Computed values

| Compound | System | Theory | Remark | Breaking O-H bond distance at the TS [Å] | net atomic Bader charges summed over the adsorbate in the transition state [e] | ΔZPE‡ (forward) [eV] |
|---|---|---|---|---|---|---|
| reaction OH* → H* + O* on Al-terminated RuAl(100) precovered with 20.5 O per nm² | 1.07 nm² cell | rev-vdW-DF2 | the layer has a lower arrangement that the search missed; the barrier may be too high, as the path starts above the reactants' lowest state; the saddle has no imaginary mode on a rigid slab; the surface itself rearranges; may include a further rebuilding of the surface | 1.12 | -0.97 | -0.12 |